DFT results

Calculations on WCu (#123) (-2% isotropic strain within the (001) plane) with GGA-PBEsol yield an a-axis length of 2.566 Å, a unit-cell edge length c of 4.078 Å, a crystallographic density D_x of 15.30 g/cm³, an average nearest-neighbor distance of 2.566 Å, a shortest Cu–X distance (X in the first shell) of 2.566 Å and a largest Cu–ligand distance in the first coordination shell of 2.729 Å.

Calculations on Cs3SbAsI9 (#156) with GGA-PBE yield an a-axis length of 8.552 Å, a unit-cell edge length c of 10.48 Å, a crystallographic density D_x of 4.347 g/cm³ and an average nearest-neighbor distance of 3.186 Å.

With GGA-PBE, we obtain for LiBiS2 (P4/mmm) (+1.5% biaxial strain in the (001) plane) an a-axis length of 4.066 Å, a unit-cell edge length c of 5.429 Å, a crystallographic density D_x of 5.182 g/cm³, an average nearest-neighbor distance of 2.714 Å, a shortest S–X distance (X in the first shell) of 2.714 Å and a largest S–ligand distance in the first coordination shell of 2.875 Å.

Calculations on MgFe2P (#62) with GGA-PBE yield an a-axis length of 6.587 Å, a lattice parameter b of 6.497 Å and a unit-cell edge length c of 4.879 Å.